Calculated properties

* Li2MnSn (Fm-3m, cubic): DFT (PBE) c11 47.11 GPa, c12 36.06 GPa, c44 53.19 GPa, VRH Poisson's ratio 0.257